formula & space group & system & expt. & theory & remark & result \\
\hline
monoclinic Nb1 O4 Y1(001) slab & No. 13 & d$_{slab}$ = 10.5 Å & - & r2SCAN meta-GGA & - & E$_{vac}$ − E$_{CBM}$ 3.55 eV \\
trigonal As2 Bi1 Hf3 Ru3 & No. 143 & - & - & PET-OMat-S (machine-learned potential) & - & atomic volume 17.8 Å³/atom \\
B2 CoAl(110) slab & No. 221 & d$_{slab}$ = 4.0 Å & - & GGA-PBEsol & - & E$_{vac}$ − E$_F$ 4.62 eV \\
triclinic O2 Si1 & No. 1 & neutral oxygen vacancy (site 1 of 8), supercell size: 24 atoms & undoped O2 Si1 (amorphous): band gap = 8.9 eV (approximate) & r2SCAN meta-GGA & - & calculated maximum gap around the Fermi energy 5.383 eV; calculated gap between the highest occupied and lowest unoccupied levels 5.383 eV \\
perovskite MgGeO$_3$(001) slab & - & d$_{slab}$ = 7.4 Å & - & LAK & doubtful: it includes the strain energy of another functional's geometry & γ$_{surf}$ 1.48 J m-2 \\
monoclinic Nb1 S5 Se3 W3 & No. 6 & - & - & rev-vdW-DF2 & - & formation energy per atom -0.74 eV atom⁻¹ \\
thiospinel Co$_3$S$_4$ & - & substitutional tellurium on the sulfur site, with 6.25% tellurium & - & GGA-PBE & - & DOS near E$_F$ (about ±0.4 eV) 0.628 states/eV per atom \\
GaAlSb2 & Cm & (010) surface, 11.0 Å film & - & r2SCAN meta-GGA & - & E$_{vac}$ − E$_F$ 4.34 eV \\
β-Si$_3$N$_4$(0001) slab & No. 176 & d$_{slab}$ = 7.3 Å & bulk Si3N4 (γ, spinel, Fd-3m): band gap = 5.05 eV & HSE06@PBE & - & calculated lowest direct band-gap energy E$_{dir}$ 3.346 eV \\
AlB2-type MgB$_2$(11$\bar{2}$0) slab & - & d$_{slab}$ = 7.7 Å & - & GGA-PBEsol & doubtful: it includes the strain energy of another functional's geometry & γ$_{surf}$ 2.64 J m-2 \\
TiNbRu4Al2 & R-3m & neutral Al vacancy, 32-atom cell & - & r2SCAN meta-GGA & doubtful & DOS near E$_F$ (about ±0.4 eV) 0.629 states/eV per atom \\
α-quartz GeO$_2$ & No. 154 & substitutional nitrogen on the oxygen site, with 5.56% nitrogen & undoped GeO2 (hexagonal, quartz type, P3121): band gap = 6.6 eV & HSE06@PBE & doubtful & calculated maximum gap around the Fermi energy 3.215 eV \\
rhombohedral Ag1 Bi1 P2 Se6 & No. 148 & nanosheet, 2 monolayers & - & DFT-LDA & - & E$_{vac}$ − E$_{VBM}$ 5.65 eV \\
rhombohedral ZnIn$_2$S$_4$ & - & - & band gap = 2.86 eV (300 K, direct, allowed, optical) & HSE06 hybrid DFT & - & calculated lowest direct band-gap energy E$_{dir}$ 1.197 eV \\
hcp Co(0001) slab & No. 194 & d$_{slab}$ = 7.9 Å & Co (β (HCP), P63/mmc): mean surface energy = 2.1 J/m² & MACE-MPA-0 (machine-learned potential) & - & γ$_{surf}$ 2.27 J m-2 \\
monoclinic Ge1 Si5 & No. 8 & substitutional arsenic on the silicon site (site 1 of 10), substitution level 1/30 & - & GGA-PBEsol & doubtful & energy of substitution 0.28 eV \\
trigonal N1 Nb1 Ta1 & No. 156 & - & - & r2SCAN meta-GGA & - & DOS near E$_F$ (about ±0.4 eV) 0.414 states/eV per atom \\
cubic Cu1 Fe1 Mn6 & No. 200 & substitutional hafnium on the manganese site, with 16.7% hafnium & - & GGA-PBE & doubtful & change in cell volume per atom 13.47 % \\
trigonal ordered Sc$_{0.5}$Al$_{0.5}$N & No. 156 & neutral aluminum vacancy, vs. pure elements, 36 atoms/cell & - & GGA-PBEsol & - & formation enthalpy 8.84 eV \\
monoclinic Cu3 In2 O6 Sc1(010) slab & No. 12 & d$_{slab}$ = 4.9 Å & - & r2SCAN+rVV10 & - & E$_{vac}$ − E$_{CBM}$ 3.67 eV \\
tetragonal O2 Zr1(101) slab & No. 137 & d$_{slab}$ = 11.8 Å & bulk O2 Zr1 (tetragonal, P42/nmc): band gap = 5.8 eV & GGA-PBE & - & calculated E$_g$ 3.67 eV \\
Cr1 Sn2 & - & film with its surfaces parallel to the (0001) planes, ~10 Å thick, outermost Cr replaced by W & - & GGA-PBEsol & - & total magnetic moment per atom 0.49 μB/atom \\
InGaS2 & P63mc & sheet, 1 layer & - & DFT-LDA & doubtful & E$_{vac}$ − E$_{CBM}$ 4.88 eV \\
TiO$_2$(B) & - & (100) surface plane, d$_{slab}$ = 17.6 Å & TiO2 (rutile, P42/mnm): mean surface energy = 2.2 J/m² (surface enthalpy) & GGA-PBE & - & γ$_{surf}$ 0.73 J m-2 \\